Ga3B5N4As4 [Cm], neutral As-on-Ga antisite (next to 1 N), 32-atom cell, from the pure elements by r2SCAN (remark: doubtful) → formation enthalpy 0.93 eV
Zr₄N [Cmce] by PBEsol (remark: without LO-TO splitting) → ω_max(Γ) 547 cm⁻¹